Simulation summary

## KSbO2(001) surface (space group C2/c), 11.5 Å film
DFT (PBEsol) results
E_surf: 0.34 J m⁻²

## NbTa2CN2(010) surface (space group Amm2), 13.8 Å film
PET-MAD-S 1.6 (machine-learned potential) results
E_surf: 3.15 J m⁻²